HSE06 ΔSCF on r2SCAN+rVV10 geometries gives a surface Hf atom (bonded to 5 O and N, and to O of the adsorbate; 1.2 Å below the adsorbate-free surface's top heavy atom) beside intact adsorbed MeOH on amine-functionalized monoclinic HfO₂(001) bearing 3.8 bridging NH₂ and 3.8 bridging OH groups per square nanometer (θ = 0.95 nm⁻²) (remark: its lab check passed, but had no case like this; the surface is metastable, as it has a lower form; its calibration, in a metal, may not carry over; less sure for a transition metal in a compound) a BE(Hf 4f7/2) relative to E_vac of the surface prior to adsorption (single-line experimental calibration) of 20.63 eV.